Simulation summary

Within WC, TlLaTe2 (R3m, rhombohedral) is found to have a mean electron effective mass of 0.51 electron masses.

KLi2BP2 (I4/mmm, tetragonal) was studied in TASK (remark: doubtful), where its mean electron effective mass equals 0.55 electron masses.

Mg2Hg2ZnS5 (Cm, monoclinic) was studied in HSE06 hybrid DFT, where its mean electron effective mass equals 0.20 electron masses.

Within r2SCAN meta-GGA, Rb2SCl4I2 (I4/mmm) (remark: doubtful) is found to have a mean electron effective mass of 0.18 electron masses.

Mg6SnS8 (Fm-3m, cubic) was studied in SCAN, where its mean electron effective mass equals 0.34 electron masses.

NaLi5Br2I4 (Cmmm) was studied in AM05, where its mean electron effective mass equals 0.31 electron masses.

Within DFT (PBEsol), NaOsF6 (R-3m, rhombohedral) is found to have a mean electron effective mass of 5.16 electron masses.

Within HSE06+D3(BJ), HfSe2Br2 (P-1, triclinic) (remark: doubtful) is found to have a mean electron effective mass of 1.40 electron masses.

MgZnHfO4 (Cm) was studied in DFT (PBEsol), where its mean electron effective mass equals 0.40 electron masses.

Within r²SCAN+D3(BJ), ScSiTe3 (P-31m, trigonal) is found to have a mean electron effective mass of 0.52 electron masses.

BaSrSn2N4 (I-4) was studied in mBEEF, where its mean electron effective mass equals 0.31 electron masses.

Within DFT (PBEsol), AgNaSn2Br6 (R3, rhombohedral) is found to have a mean electron effective mass of 0.68 electron masses.